DFT results

bare Ru(0001) surface, surface Ru atom (bonded to H and 9 Ru, and to Si of the adsorbate; 0.1 Å above the adsorbate-free surface's top heavy atom; one of 3 alike) beside reacted SiH4 (split into SiH (on Ru) and 3 × H (on Ru)), 0.99 nm⁻² coverage by PBEsol ΔSCF on r²SCAN+rVV10 geometries (remark: its lab check passed, but had no case like this; other products may be lower) → Fermi-referenced Ru 3d5/2 XPS binding energy calibrated to a single measured peak 279.63 eV, Ru 3d5/2 binding energy shift relative to the substrate peak -0.36 eV